Calculated properties

Sr$_2$Au$_2$Zn (space group C2/m, monoclinic) by r2SCAN meta-GGA -> states at the Fermi level 0.46 per eV per atom
Pr$_2$Fe$_{12}$P$_7$ (space group P3, trigonal) by r2SCAN meta-GGA -> states at the Fermi level 0.65 per eV per atom
MgNb5Ru6 (space group Immm) by r2SCAN meta-GGA -> states at the Fermi level 0.67 per eV per atom
Ti3Fe8Al (space group P3m1) by r2SCAN meta-GGA -> states at the Fermi level 0.54 per eV per atom
Sc$_3$TiN$_4$ (space group Cmmm, orthorhombic) by r2SCAN meta-GGA -> states at the Fermi level 0.18 per eV per atom
V$_6$W$_5$Ru (space group Immm, orthorhombic) by r2SCAN meta-GGA -> states at the Fermi level 0.49 per eV per atom
LaPt$_4$B (space group P6/mmm, hexagonal) by r2SCAN meta-GGA -> states at the Fermi level 0.28 per eV per atom
SrIr4Ga6 (space group P-6m2) by r2SCAN meta-GGA -> states at the Fermi level 0.31 per eV per atom